DFT results

C [Fd-3m], Cr on C's site, charge -1, spin 1/2, about D2d symmetry, nucleus: C with 4 C at 1.50 to 1.56 Å, 2.56 Å from the atom with the most spin, mean of 4 alike; PBEsol on HSE06 geometries; ¹³C isotropic hyperfine parameter a_iso 37.2 MHz; ¹³C anisotropic hyperfine parameter b (A∥ = a + 2b) 2.10 MHz; integrated spin magnetization in the atom's Voronoi volume 0.016 electrons
4H-SiC [P63mc], S-on-C substitution adjacent to O at an interstitial site, 4H polytype, charge +1, spin 1/2, on the quasi-cubic site of C, about C1 symmetry, nucleus: C with 3 Si at 1.80 to 1.90 Å, with the most spin; DD-PBE0 on HSE06 geometries (remark: this charge is never the stable one); ¹³C isotropic hyperfine parameter a_iso 67.8 MHz; ¹³C anisotropic hyperfine parameter b (A∥ = a + 2b) 57.2 MHz; integrated spin magnetization in the atom's Voronoi volume 0.595 electrons